First-principles data

LaMnO3 [Pnma] / HSE06 (remark: with a line 83% as strong at 500 cm⁻¹) / strongest Raman line above 50 cm⁻¹ in HSE06 618 cm⁻¹